PaIrAl intermetallic (P-62m) by r²SCAN → mean imaginary part of the interband dielectric function from 800 to 2500 nm 35
scandium copper carbide (Sc$_{8}$CuC$_{4}$) (I4/m) by r²SCAN → mean imaginary part of the interband dielectric function from 800 to 2500 nm 25